We ran r2SCAN on orthorhombic ordered Ba0.5Sr0.5PtGe3 (space group Amm2, orthorhombic) and found that its atomic volume is 21.2 Å³/atom.

When triclinic C22H18O2 (space group P-1, triclinic) (at 2 GPa) is calculated with rVV10, the maximum distance from C to its first-shell neighbors is 1.518 Å and the ΔV/V is -10.02 %.

Experiment gives Sn (I41/amd) a refractive index of 1.5 (at 589.3 nm, bulk tin). We ran PBEsol on Sn (space group Cmcm) and found that its optical reflectivity at a wavelength of 589 nm is 80.20 %, its refractive index at 589 nm is 1.734, its imaginary refractive index (589 nm) is 5.248, its refractive index at 193 nm is 0.270 and its imaginary refractive index (193 nm) is 1.972.

We ran HSE06+D3 on Mo3Se4Te2 (space group P3m1) (at 3 GPa) and found that its ΔV/V is -6.355 %.

We ran r2SCAN on tetragonal WMgBa2O6 (space group P4/mmm, tetragonal) (P4/mmm-ordered, unlike-pair fraction 33%) and found that its total-energy difference E − E(ordered Fm-3m) is 208.3 meV atom⁻¹.

We ran LDA on orthorhombic Pd2Co (space group Immm, orthorhombic) (up-up-down-down spin configuration) (remark: doubtful) and found that its E − E(parallel-spin start) is 57.37 meV per Co atom.

We ran r2SCAN on M-NbYO4 (-2.25% (010) biaxial strain) and found that its ΔE vs. the undeformed cell is 14.86 meV atom⁻¹ and its mean biaxial stress (tension positive) is -8.519 GPa.

When hexagonal SrNiO3 (space group P63/mmc) is calculated with r2SCAN, the strong optical absorption onset E_onset at 10 μm⁻¹ is 2.169 eV, the refractive index at 589 nm is 3.883 and the imaginary refractive index (193 nm) is 1.039.

We ran vdW-DF2 on rhombohedral Ni2CoGe4 (space group R-3m, rhombohedral) (remark: doubtful: it includes the strain energy of another functional's geometry) and found that its E_f is 0.07 eV atom⁻¹.

We ran PET-OMat-S (machine-learned potential) on trigonal Ir2Mo3Nb4 (space group P-3m1, trigonal) (remark: without LO-TO splitting) and found that its highest phonon wavenumber at q = 0 (without LO–TO splitting) is 216 cm^-1.

We ran LDA on orthorhombic ReWNb2Se8 (space group Pmm2, orthorhombic) and found that its total magnetic moment per atom is 0.00 μB/atom.

We ran r²SCAN+SOC on tetragonal AlPb4Ca5 (space group P4/mmm, tetragonal) and found that its E_f is -0.59 eV atom⁻¹.